DFT results

Q: What does transition-state theory on optB88-vdW//r2SCAN+rVV10 give for Hf(NO3)4 adsorbed on a-SiO2 with a surface OH coverage of 4.1 per nm² (A = 1.45 nm², P = 10 Pa) (remark: not checked against measurements; one patch of a glass that a learned potential made; the slab has a lower form)?
A: The log10(equilibrium coverage) of the molecularly adsorbed species at 250 °C, as a fraction of sites and with reactions neglected is -1.3.

Task: estimate the transition-state theory on r2SCAN+rVV10 result for Si2Cl6 adsorbed on amorphous Si3N4 with 4.3 NH2 and 4.3 NH per 100 Å² of surface (A = 1.16 nm², P = 10 Pa) (remark: not checked against measurements; includes a surface proton's move; one patch of a glass that a learned potential made; the slab has a lower form).
Answer: log10(equilibrium coverage) of the molecularly adsorbed species at 250 °C, as a fraction of sites and with reactions neglected -4.0

Q: What does transition-state theory on optB88-vdW//r2SCAN+rVV10 give for H2O adsorbed on a full inhibitor layer of trimethoxy(propyl)silane (bound by Si(nPr)(OMe)3 + H* → SiC5H13O2* + CH4O; 2.5 per nm²) on amorphous HfO2 with 6.7 OH per nm² (1.19 nm² cell, gas at 10 Pa) (remark: r2SCAN+rVV10 missed its lab check on layers' densities and losses; one patch of a glass that a learned potential made)?
A: The log10(equilibrium coverage) of the molecularly adsorbed species at 250 °C, as a fraction of sites and with reactions neglected is -6.4.

Task: estimate the transition-state theory on HSE06-D3(BJ)//r2SCAN+rVV10 result for tetrakis(dimethylamido)hafnium adsorbed on a full inhibitor layer of bis(dimethylamino)dimethylsilane (bound by SiMe2(NMe2)2 + H* → SiC4H12N* + C2H7N; 1.8 per nm²) on a-Al2O3 with a surface OH coverage of 7.2 per nm² (A = 1.11 nm², P = 10 Pa) (remark: not checked against measurements; one patch of a glass that a learned potential made; the slab has a lower form; with estimated vibrations).
Answer: log10(equilibrium coverage) of the molecularly adsorbed species at 250 °C, as a fraction of sites and with reactions neglected -9.5

Task: estimate the transition-state theory on rev-vdW-DF2//r2SCAN+rVV10 result for MoO2Cl2 adsorbed on a full inhibitor layer of ethanol (bound by EtOH → C2H5O* + ½ H2; 5.7 per nm²), less one molecule per cell, on bare Ru(0001) (1.57 nm² cell, gas at 10 Pa) (remark: not checked against measurements; it binds more strongly between the inhibitors; the adsorbed precursor is ionized, so this holds only at about one per cell; with estimated vibrations).
Answer: log10(equilibrium coverage) of the molecularly adsorbed species at 400 °C, as a fraction of sites and with reactions neglected -8.9

Q: What does transition-state theory on optB88-vdW//r2SCAN+rVV10 give for SiH2I2 adsorbed on a full inhibitor layer of butanethiol (bound by BuSH → C4H9* + S* + ½ H2; 2.7 per nm²), less one molecule per cell, on bare W(110) (1.48 nm² cell, gas at 10 Pa) (remark: not checked against measurements; with estimated vibrations)?
A: The log10(equilibrium coverage) of the molecularly adsorbed species at 400 °C, as a fraction of sites and with reactions neglected is 0.0.

Q: What does transition-state theory on r2SCAN+rVV10 give for trimethylgallium adsorbed on a full inhibitor layer of aniline (bound by aniline → C6H6N* + ½ H2; 2.6 per nm²), less one molecule per cell, on bare Mo(110) (1.54 nm² cell, gas at 10 Pa) (remark: not checked against measurements; with estimated vibrations)?
A: The log10(equilibrium coverage) of the molecularly adsorbed species at 250 °C, as a fraction of sites and with reactions neglected is 0.0.

Q: What does transition-state theory on r2SCAN+rVV10 give for methoxo(methyl)bis(methylcyclopentadienyl)hafnium adsorbed on a full inhibitor layer of butylphosphonic acid (bound by BuPO3H2 → PC4H10O3* + ½ H2; 5.4 per nm²), less one molecule per cell, on clean Cu(111) (A = 1.48 nm², P = 10 Pa) (remark: not checked against measurements; the reference layer relaxed to a lower form; with estimated vibrations)?
A: The log10(equilibrium coverage) of the molecularly adsorbed species at 250 °C, as a fraction of sites and with reactions neglected is -9.9.

Q: What does transition-state theory on r2SCAN+rVV10 give for bis(cyclopentadienyl)ruthenium adsorbed on a full inhibitor layer of acetylacetone (enol) (bound by Hacac → C5H7O2* + ½ H2; 3.4 per nm²) on clean TiN(100) surface (A = 1.78 nm², P = 10 Pa) (remark: not checked against measurements; with estimated vibrations)?
A: The log10(equilibrium coverage) of the molecularly adsorbed species at 250 °C, as a fraction of sites and with reactions neglected is -7.6.

Q: What does transition-state theory on optB88-vdW//r2SCAN+rVV10 give for MoO2Cl2 adsorbed on a full inhibitor layer of trimethoxy(propyl)silane (bound by Si(nPr)(OMe)3 + H* → SiC5H13O2* + CH4O; 2.3 per nm²), less one molecule per cell, on hydroxylated monoclinic ZrO2(-111), with 4.5 bridging OH per nm² (1.33 nm² cell, gas at 10 Pa) (remark: not checked against measurements; with estimated vibrations)?
A: The log10(equilibrium coverage) of the molecularly adsorbed species at 400 °C, as a fraction of sites and with reactions neglected is 0.0.